Simulation summary

When the (100) surface of In4PAs2Sb [I-42m] (12.3 Å film) is calculated with LDA (remark: doubtful: it includes the strain energy of another functional's geometry), the surface energy γ is 0.96 J m-2.
When a (1 1 0)-oriented surface of orthorhombic nickel(II) molybdate [Cmcm, No. 63] (d_slab = 14.1 Å) is calculated with r²SCAN+rVV10 (remark: doubtful: it includes the strain energy of another functional's geometry), the surface energy γ is 2.41 J m-2.
When a (0 1 0)-oriented surface of monoclinic CuScSrTe3 [P2_1/m, No. 11] (d_slab = 10.5 Å) is calculated with HSEsol (remark: doubtful: it includes the strain energy of another functional's geometry), the surface energy γ is 0.63 J m-2.
We ran PBEsol on a (0 1 0)-oriented surface of orthorhombic MgCa2O3 [Immm, No. 71] (d_slab = 11.6 Å) and found that its surface energy γ is 0.71 J m-2.